Computed values

With DFT (r2SCAN), we obtain for tetradymite (Bi2Te2S) a net magnetic moment μ of 0.00 Bohr magnetons per atom.